Computed values

| Crystal | Symmetry | System | Functional | Cell volume per atom [A^3/atom] |
|---|---|---|---|---|
| AgFe₈ | I4/mmm, #139 | -3.6% (001) biaxial strain | GGA-PBEsol | 12 |
| LiTaO2 | P63/mmc | - | GGA-PBEsol | 9 |